Computed values

HSE06 ΔSCF gives an added As atom (bonded to 1 N at 1.81 Å, 1 O at 1.90 Å and 1 Si at 2.51 Å; at the interface) at a Si dangling bond (backed by two N and one O) with As in place of the Si (charge -2; at the interface) in a stack of SiO2 on Si3N4 (remark: atoms' shifts narrowly missed their lab check; one small model of the interface) an As 3d BE shift with respect to AsH3 vapour (energy zero: a-Si3N4 valence band maximum for the solid, vacuum level for the vapour) of -9.89 eV. HSE gives an O atom occupying an As lattice site next to Ga on the As site (O_As–Ga_As) in zinc-blende gallium(III) arsenide (spin-1/2 center with charge 0 and roughly C1 symmetry) a summed spin population Σρ(As) of 0.36 electrons, a summed spin population Σρ(Ga) of 0.64 electrons and a summed spin population Σρ(O) of 0.00 electrons.